DFT results

Calculations on the gas-phase dissociation ZrEtCl → ZrCl + C2H5 with PBE0-D3(BJ)//ωB97X-D3(BJ) (remark: not checked against measurements; a ground state's spin is unsure) yield a bond dissociation energy at 0 K of 2.90 eV. With HSE06 on r²SCAN geometries, we obtain for an O atom (bonded to 2 In and 2 Zn; 3.24 Å from the defect) at an O vacancy holding one H (charge -1; as H on metal; the missing O was bonded to 2 In and 2 Zn; nearest metals In at 2.1 Å, Zn at 2.2 Å, Zn at 2.3 Å, In at 2.4 Å and In at 2.8 Å) in amorphous In-Ga-Zn oxide (In:Ga:Zn = 4:2:3) (remark: such values missed their lab check; a learned potential made the glass; it may ionize in a larger cell; metals trap two of the electrons, and in HSE06 such forms are almost never as stable as charge +1) a quadrupole coupling C_Q of ¹⁷O of -1.39 MHz.